Formula & Case & Theory & Remark & Result \\
\hline
otherwise clean InN(11-20) surface & reaction OH* → O* + H* (decomposition of an adsorbed fragment; the group's H moves to a surface N atom that is three or more bonds from its site, and its O atom bonds to a surface In atom that is two bonds from its site) at two bonded surface atoms (In-OH and N-H), 1.40 nm² surface cell & rev-vdW-DF2//r2SCAN+rVV10 & not checked against measurements; the reference surface relaxed to a lower form & reaction energy (ΔE$_{rxn}$) 0.48 eV \\
the reaction NO* → N* + O* on Al-terminated Ni2Al3(10-11) & - & rev-vdW-DF2 & not checked against measurements & energy change of the surface reaction, each species adsorbed on its own -3.49 eV \\
amorphous phase of SrTiO$_{3}$ & reaction Ti-O + HF → Ti-F + H-O of one molecule with one Ti-O bond, at one 1.8 Å bond picked as typical, with the attacked Ti bonded to 4 O, and the leaving O to 1 Ti and 4 Sr at angles of 83°, 86°, 106° and 120° to the bond & PBE0-D3(BJ) on r2SCAN+rVV10 geometries & the same calculation in r2SCAN+rVV10 missed its lab check on reaction energies; a learned potential made the glass; other bonds change too; the search is unsure in glasses with a metal; the molecule falls apart with no barrier; the attacked bond doesn't fully break & ΔE$_{r}$ with respect to the isolated gas molecule and the empty glass host (exothermic if < 0) -0.68 eV \\
reaction Zr(CH3)2Cp2* + H* → Zr(CH3)2(Cp)* + CpH* on Si-terminated ZrSi2(021) (axes c < a < b) & - & rev-vdW-DF2 & this method puts whole depositions too far uphill & energy change of the surface reaction, each species adsorbed on its own -0.26 eV \\
the reaction Ru(cyclo[CCHCHCHCH])(C2H5)(CO)2* → Ru(C2H5)(CO)2* + cyclo[CCHCHCHCH]* on Ru(10-11) & - & RPBE//rev-vdW-DF2 & this method puts whole depositions too far uphill; a ligand is bound by another atom than usual; an adsorbate's ring lies on the surface, and has nearly left its metal & energy change of the surface reaction, each species adsorbed on its own 0.00 eV \\
reaction Si2H6* → 2 SiH3* on Rh(211) precovered with 1.7 hfac per nm² & 1.78 nm² cell, hfac: hexafluoroacetylacetonate & optB88-vdW//rev-vdW-DF2 & not checked against measurements; an adsorbed state may be short-lived; only a state on top of the layer, and a chemisorbed one may have been missed; it may split as it lands; the layer has a lower arrangement that the search missed; the search may have missed a lower arrangement of the layer & energy change of the surface reaction, each species adsorbed on its own -4.19 eV \\
reaction Ti(CH3)2(Cp)* → Ti(CH3)2* + (Cp)* on Si/Ti-terminated Ti5Si3(0001) & - & RPBE//rev-vdW-DF2 & this method puts whole depositions too far uphill; the program warned about an electronic state & energy change of the surface reaction, each species adsorbed on its own -0.20 eV \\
reaction Ni(CH2CHCH2)(Cp)* → Ni(Cp)* + CH2CHCH2* on Al-terminated NiAl(100) & - & rev-vdW-DF2 & this method puts whole depositions too far uphill & energy change of the surface reaction, each species adsorbed on its own -1.28 eV \\
scission of surface-bound SiF$_{2}$CH$_{3}$ into surface-bound CH$_{3}$ and SiF$_{2}$ on Pt(111) & - & r2SCAN+rVV10//rev-vdW-DF2 & not checked against measurements & energy change of the surface reaction, each species adsorbed on its own -0.51 eV \\
amorphous Si$_{2}$N$_{2}$O with surface concentrations [NH$_{2}$] = 1.7 nm⁻², [OH] = 3.4 nm⁻² and [NH] = 3.4 nm⁻² & etch step (*O)SiF3 + HCl(g) → *OH + SiClF3(g) (HCl breaking the last Si-O back bond; once the site has reacted with 2 HF; the site also has a dative bond to *NH2), Si with initial-state bonds to F at 1.64, 1.64 and 1.67 Å, to N at 1.75 Å and to O at 1.77 Å, 1.77 Å bond cleaving, in a 1.18 nm² cell & r2SCAN+rVV10 & not checked against measurements; one patch of a glass that a learned potential made; one site of one small amorphous model; the reference surface relaxed to a lower form; the surface is metastable, as it has a lower form & rxn energy (sep. reactants → sep. products, best site found) 0.17 eV \\
reaction Ir(cod)(Cp)* + H* → Ir(cod)* + CpH* on Ir(100) & cod: 1,5-cyclooctadiene & rev-vdW-DF2 & this method puts whole depositions too far uphill & energy change of the surface reaction, each species adsorbed on its own -3.24 eV \\
elementary step Ti(CH$_{3}$)Cl$_{3}$* + * → TiCl$_{3}$* + CH$_{3}$* on Al-terminated Al$_{3}$Ti(110) & - & rev-vdW-DF2 & this method puts whole depositions too far uphill & energy change of the surface reaction, each species adsorbed on its own 0.39 eV \\
elementary step CH$_{3}$NCCH$_{2}$* → CH$_{2}$CNCH$_{2}$* + H* on the Al/Cu-terminated η2-CuAl(001) surface, with cell axes ordered b < c < a & - & rev-vdW-DF2 & not checked against measurements & energy change of the surface reaction, each species adsorbed on its own 0.58 eV \\
α-cristobalite SiO2(101) with 4.9 single silanols per nm² & reaction O-AlCl2* + N2H4 → O-AlCl(NHNH2)* + HCl (co-reactant's ligand exchange; following O-H* + AlCl3 → O-AlCl2* + HCl; the grafted Al is bonded to one O and one OH of the surface), 1.63 nm² cell & HSE06-D3(BJ)//r2SCAN+rVV10 & not checked against measurements & E(separated products) − E(separated reactants) 0.69 eV; E$_{rxn}$ at the preferred site among those considered (non-interacting reactants to non-interacting products) 0.59 eV \\
SiHCl$_{2}$–Cl bond-breaking step SiHCl$_{3}$* → SiHCl$_{2}$* + Cl* on Si-terminated NiSi$_{2}$(111) with 5.2 CH$_{2}$CHCH$_{2}$ nm⁻² preadsorbed & surface cell area 1.15 nm² & rev-vdW-DF2 & not checked against measurements; the surface itself rearranges; the layer has a lower arrangement that the search missed; the search may have missed a lower arrangement of the layer & energy change of the surface reaction, each species adsorbed on its own 0.14 eV \\
α-Al$_{2}$O$_{3}$(0001) slab with a fluorinated surface holding 15.3 F per nm² & ligand transfer F* + AlCl(CH3)2 → CH3* + AlFCl(CH3), which hands CH3 to a top Al atom (originally bonded to 3 O and 3 F; already with 1 CH3 in place of as many F), 1.37 nm² surface cell & HSE06-D3(BJ)//r2SCAN+rVV10 & not checked against measurements; a surface atom is also pulled from its site; other bonds change too & energy of the adsorbed products relative to the separated reactants, before desorption 0.40 eV \\
N$_{2}$O* → N$_{2}$* + O* on acac-precovered Mo(110) (2.3 acac/nm²) & 1.75 nm² cell, acac: acetylacetonate & rev-vdW-DF2 & not checked against measurements; the layer rearranges into a higher form than its reference, and a lower one may exist; an adsorbed state may be short-lived; it may split as it lands; the layer has a lower arrangement that the search missed & energy change of the surface reaction, each species adsorbed on its own -2.93 eV \\
Si$_{52}$N$_{56}$H$_{16}$ supercell representing Si-rich amorphous SiN:H with 13 at% H & reaction Si-Si + H2 → Si-H + H-Si of one molecule with one Si-Si bond, one bond of length 2.37 Å picked for a low product, attacked Si linked to 3 N and 1 Si, leaving Si linked to 3 N and 1 Si making 98°, 98° and 117° with the bond & rev-vdW-DF2 on r2SCAN+rVV10 geometries & the same calculation in r2SCAN+rVV10 missed its lab check on reaction energies; the glass is a bond-switching model & ΔE$_{r}$ with respect to the isolated gas molecule and the empty glass host (exothermic if < 0) -0.41 eV \\
reaction Hf(MeCp)(NH3)* → Hf(MeCp)* + NH3* on Hf/N-terminated HfN(100) & - & r2SCAN+rVV10//rev-vdW-DF2 & this method puts whole depositions too far uphill & energy change of the surface reaction, each species adsorbed on its own -0.42 eV \\
hydroxylated (111) surface of bixbyite-type In$_{2}$O$_{3}$, bearing 3.4 bridging OH groups per square nanometre & reaction O-H* + In(EtCp) → O-In* + EtCpH (first ligand exchange), 1.78 nm² surface cell & HSE06-D3(BJ)//r2SCAN+rVV10 & not checked against measurements & energy of reaction between isolated reactants and isolated products 0.33 eV; energy change from the separated reactants to the separated products, at the energetically preferred site found -0.23 eV; E(adsorbed products) − E(separated reactants), before desorption -0.56 eV; E$_{des}$ (product) 0.89 eV \\
decomposition of adsorbed SiBrN(CH$_{3}$)$_{2}$ to adsorbed SiN(CH$_{3}$)$_{2}$ and adsorbed Br on silicon-terminated HfSi(210) (indexed with b < c < a) & - & optB88-vdW//rev-vdW-DF2 & not checked against measurements & energy change of the surface reaction, each species adsorbed on its own -0.33 eV \\
hydroxylated β-Ga$_{2}$O$_{3}$(010), with 5.8 terminal OH and 5.8 bridging OH per nm² & reaction O-H* + SiH2Cl2 → O-SiH2Cl* + HCl (first ligand exchange), 1.37 nm² supercell & RPBE//r2SCAN+rVV10 & not checked against measurements & E$_{rxn}$ at the preferred site among those considered (non-interacting reactants to non-interacting products) 0.18 eV \\
hydroxylated monoclinic HfO2(001), with 7.6 bridging OH per nm² & reaction O-H* + O-Zr(NMe2)3* → (O)2Zr(NMe2)2* + HNMe2 (later ligand exchange; following O-H* + Zr(NMe2)4 → O-Zr(NMe2)3* + HNMe2; the grafted Zr is bonded to two O and one OH of the surface), 1.06 nm² cell & r2SCAN+rVV10 & not checked against measurements & energy of the separated products relative to the initial state 0.53 eV; energy change to the adsorbed products, before desorption -0.73 eV; energy cost of releasing the product molecule from the surface into the gas phase 1.26 eV \\
otherwise clean GaAs(110) surface & reaction PH2* + H* → PH* + H2(g) (elimination from an adsorbed fragment; the group's H leaves with the other site's H, and its P atom bonds to that site) at two bonded surface atoms (Ga-PH2 and As-H), 1.35 nm² surface cell & rev-vdW-DF2//r2SCAN+rVV10 & not checked against measurements & reaction energy including product desorption 0.64 eV; energy of reaction to the adsorbed products (desorption not included) 0.59 eV; E$_{des}$ (product) 0.05 eV \\
Si(111):H (1 H per top Si) & etch step (*Si)3SiH + Br(g) → (*Si)3Si• + HBr(g) (Br• taking H), 1.15 nm² surface cell & rev-vdW-DF2//r2SCAN+rVV10 & not checked against measurements; without the halogen atom's spin-orbit coupling & E(separated products) − E(separated reactants) -0.51 eV \\
SiH$_{3}$CH$_{3}$* → CH$_{3}$* + SiH$_{3}$* step on a mixed Co/Si-terminated CoSi(100) slab carrying 4.3 co-adsorbed PF$_{3}$ per nm² & surface cell area 1.17 nm² & RPBE//rev-vdW-DF2 & not checked against measurements & energy change of the surface reaction, each species adsorbed on its own 0.42 eV \\
SiFN(CH$_{3}$)$_{2}$(ads) → N(CH$_{3}$)$_{2}$(ads) + SiF(ads) on Mo/Si-terminated t-MoSi$_{2}$(110) & - & RPBE//rev-vdW-DF2 & not checked against measurements & energy change of the surface reaction, each species adsorbed on its own 0.33 eV \\
reaction Cu(dmap)2* → Cu(CH3N(CH3)CH2CH(CH2)O)(dmap)* + H* on Al-terminated θ-CuAl2(001) & dmap: 1-dimethylamino-2-propoxide & r2SCAN+rVV10//rev-vdW-DF2 & this method puts whole depositions too far uphill; a bond is so stretched that an adsorbate may be little more than its pieces & energy change of the surface reaction, each species adsorbed on its own 0.71 eV \\
the reaction SiH3CH3* → SiH2CH3* + H* on Si-terminated Mo3Si(110) precovered with 11.1 C per nm² & 1.35 nm² cell & optB88-vdW//rev-vdW-DF2 & not checked against measurements; the surface itself rearranges; the layer rearranges into a lower form than its reference; an adsorbed state may be short-lived; it may split as it lands; the layer has a lower arrangement that the search missed; may include a further rebuilding of the surface & energy change of the surface reaction, each species adsorbed on its own -0.73 eV \\
Langmuir–Hinshelwood reaction of Ta(NH)I$_{3}$* with H* yielding Ta(NH)I$_{2}$* and HI* on N-terminated epsilon-TaN(10-11) & - & RPBE//rev-vdW-DF2 & this method puts whole depositions too far uphill; a pose with a barely broken bond is lower & energy change of the surface reaction, each species adsorbed on its own 0.74 eV \\
elementary step Ru(C₂H₄)F₄* → RuF₄* + C₂H₄* on RuAl(110) with mixed Al/Ru termination & - & RPBE//rev-vdW-DF2 & this method puts whole depositions too far uphill & energy change of the surface reaction, each species adsorbed on its own -0.33 eV \\
CH$_{2}$CHNH$_{2}$* → CHCHNH$_{2}$* + H* on the Ni/Si-terminated NiSi(010) surface (lattice parameters b < a < c) & - & r2SCAN+rVV10//rev-vdW-DF2 & not checked against measurements & energy change of the surface reaction, each species adsorbed on its own 0.52 eV \\